DFT results

COH* on O-precovered Ru(0001), 9.8 O nm⁻², simulation cell of 1.02 nm² in the surface plane by rev-vdW-DF2 → shortest adsorbate-to-substrate C–Ru bond distance 2.01 angstrom, C–O bond length in the adsorbate 1.31 angstrom, O–H bond length in the adsorbate 0.98 angstrom